Calculated properties

Calculations on an O atom (bonded to 2 In and 1 Zn; 2.94 Å from the defect) at an O vacancy holding one H (charge +1; as H on metal; the missing O was bonded to 2 In and 2 Ga; nearest metals Ga at 1.8 Å, In at 2.1 Å, Ga at 2.3 Å, In at 2.5 Å and In at 3.6 Å) in a-InGaZnO4 obtained at a quenching rate of 270 K ps⁻¹ with HSE06 on r²SCAN geometries (remark: such values missed their lab check; a learned potential made the glass) yield a ¹⁷O QCC (C_Q) of 6.44 MHz.